DFT results

[optB88-vdW//r2SCAN+rVV10] bare Ru(0001), reaction Ru(tmm)(CO)3 → C7H5O3Ru* + H* (by C-H scission; Ru(tmm)(CO)3 = tricarbonyl(trimethylenemethane)ruthenium) at a full inhibitor layer of imidazole (bound by imidazole → C3H3N2* + ½ H2; 4.4 per nm²), less one molecule per cell,, 1.57 nm² cell (remark: not checked against measurements): E(adsorbed products) − E(separated reactants) = -0.72 eV
[HSE06-D3(BJ)//r2SCAN+rVV10] methylated amorphous SiO2 (a model of SiOCH), with 2.8 Si-CH3 and 1.4 OH per nm², reaction O-H* + Ni(dmap)2 → O-Ni(dmap)* + Hdmap (Ni(dmap)2 = bis(1-dimethylamino-2-propoxo)nickel), 1.45 nm² cell (remark: not checked against measurements; one patch of a glass that a learned potential made; the slab may have a lower form): E(adsorbed products) − E(separated reactants) = -1.47 eV, overall reaction energy, separated reactants to separated products = -0.22 eV, by-product desorption energy = 1.24 eV